{"formula": "BaNiGa2", "sg": "Cmcm", "xc": "PET-OMat-S (machine-learned potential)", "volume [Å3/atom]": 22.5}
{"formula": "hexagonal PdZn2Al", "sg": "P6_3/mmc", "xc": "OFR2", "electronic DOS in a window of about ±0.2 eV centered on the Fermi energy [states/eV per atom]": 0.227}